| Crystal | Space group | System | Functional | Result |
|---|---|---|---|---|
| SiO2 | - | (10-10) film, thickness ~7 Å, S replacing the outermost O atoms | PBEsol | average nearest-neighbour interatomic distance 1.700 Å; thickness t measured between outermost atomic centres 7.032 Å; substituent–host nearest-neighbor distance in the film 2.241 Å |
| Ta2SiS2 | R-3m | sheet, 2L | PBE+D3(BJ) | average nearest-neighbour interatomic distance 2.501 Å; thickness t measured between outermost atomic centres 14.49 Å; average spacing between neighboring layers 8.579 Å |
| VNiSi | F-43m | (110) slab, 7.8 Å thick | PBE | average nearest-neighbour interatomic distance 2.320 Å; distance between the top and bottom atomic planes of the slab 5.949 Å; shortest nearest-neighbor distance 2.276 Å |
| MnCoSi | Pnma | (010) surface, 3.5 Å film | LDA | average nearest-neighbour interatomic distance 2.311 Å; distance between the top and bottom atomic planes of the slab 2.166 Å; shortest nearest-neighbor distance 2.295 Å |
| Sn2WCrS8 | Pmm2 | sheet, 2L | rev-vdW-DF2 | average nearest-neighbour interatomic distance 2.299 Å; thickness t measured between outermost atomic centres 17.19 Å; average spacing between neighboring layers 8.082 Å |
| Bi3SbTe4Se2 | - | sheet | PBEsol | average nearest-neighbour interatomic distance 2.926 Å; thickness t measured between outermost atomic centres 7.592 Å; lattice parameter a 4.244 Å; lattice parameter b 7.344 Å; mean separation ⟨d⟩ between tellurium and its 3 closest neighbors 3.102 Å; mean separation ⟨d⟩ between selenium and its 3 closest neighbors 2.847 Å |
| PdNb2S3Se3 | Cm | sheet, 2L | r²SCAN+D3(BJ) | average nearest-neighbour interatomic distance 2.440 Å; thickness t measured between outermost atomic centres 9.542 Å; average spacing between neighboring layers 6.028 Å |
| LaPdGa3 | I-4m2 | (100) slab, 8.5 Å thick | LDA | average nearest-neighbour interatomic distance 2.592 Å |
| In4AlP3Sb2 | Cm | (010) slab, 4.3 Å thick | PBEsol | average nearest-neighbour interatomic distance 2.489 Å; distance between the top and bottom atomic planes of the slab 3.354 Å; shortest nearest-neighbor distance 2.297 Å |
| Pt2Ni2GeSi | P3m1 | (11-20) slab, 7.8 Å thick | PBEsol | average nearest-neighbour interatomic distance 2.338 Å; distance between the top and bottom atomic planes of the slab 6.220 Å; shortest nearest-neighbor distance 2.241 Å |
| Ti3HfCN3 | R3m | (11-20) slab, 6.2 Å thick | PBE | average nearest-neighbour interatomic distance 2.024 Å; distance between the top and bottom atomic planes of the slab 4.769 Å; shortest nearest-neighbor distance 1.972 Å |
| In2PSb | P3m1 | (11-20) slab, 4.4 Å thick | PBE | average nearest-neighbour interatomic distance 2.594 Å; distance between the top and bottom atomic planes of the slab 3.206 Å; shortest nearest-neighbor distance 2.517 Å |
| GeSiN2O | P21 | (100) surface, 4.8 Å film | PBE | average nearest-neighbour interatomic distance 1.663 Å; distance between the top and bottom atomic planes of the slab 3.296 Å; shortest nearest-neighbor distance 1.606 Å |
| MgZn | Pmmn | (100) slab, 6.2 Å thick | PBE | average nearest-neighbour interatomic distance 2.737 Å; distance between the top and bottom atomic planes of the slab 4.728 Å; shortest nearest-neighbor distance 2.692 Å |
| CdHgZnS3 | Cm | (010) surface, 6.1 Å film | PBE | average nearest-neighbour interatomic distance 2.388 Å; distance between the top and bottom atomic planes of the slab 4.491 Å; shortest nearest-neighbor distance 2.273 Å |
| LaO | Fm-3m | (110) slab, 10.8 Å thick | PBEsol | average nearest-neighbour interatomic distance 2.467 Å; distance between the top and bottom atomic planes of the slab 8.948 Å; shortest nearest-neighbor distance 2.399 Å |